Simulation summary

Calculations on Fr2NaGaCl6 in Fm-3m with HSE06 yield a calculated lowest direct bandgap of 4.23 eV, a calculated Eg^SOC of 4.20 eV and a calculated lowest direct energy gap with spin–orbit effects of 4.20 eV.
With r²SCAN+rVV10, we obtain for RbBiGe2Cl8 in P-1 a calculated lowest direct bandgap of 3.18 eV and a calculated Eg^SOC of 2.17 eV.